Simulation summary

PBE predicts that MgZnO2 (Pmn21) (+1.6% biaxial strain in the (001) plane, other dimensions held) (remark: without LO-TO splitting) has a highest Γ-point phonon frequency of 509 cm⁻¹.
PBEsol predicts that orthorhombic Ti2NbVN4 (Pmmm) ((001)-plane biaxial strain: -3%) has a DOS within ~0.2 eV of EF of 0.530 states/eV per atom, a ΔE vs. the undeformed cell of 33.25 meV per atom and a mean in-plane normal stress in the tension-positive convention of -19.24 GPa.